Simulation summary

Crystal, System, Theory, Remark, Average ICOHP of the H-C bonds for added H coordinated to 1 C [eV], Average covalent bond order ICOBI between H and C for newly added H bonded to 1 C
"H-covered 4H-SiC(11-20) (bare starting surface, 11.2 H nm⁻²)", 1.07 nm² surface cell, r2SCAN+rVV10, from a provisional projection, -8.04, 0.90